Sb substitutional for Si at the C11b MoSi2 (211) twin boundary (substitutional at a Si site 2.5 Å from the GB plane, one solute per 0.85 nm²) was studied in r²SCAN (remark: not checked against measurements), where its segregation energy from a substitutional site in bulk MoSi2 (negative if bound) equals -0.32 eV.